{"compound": "amorphous InGaZnO4", "system": "O atom (bonded to 3 In and 1 Ga at 1.99 to 2.35 Å), defect-free, quenched sample 7", "method": "LAK on r2SCAN geometries", "remark": "such values missed their lab check; a learned potential made the glass", "¹⁷O QCC (C_Q) [MHz]": 3.23}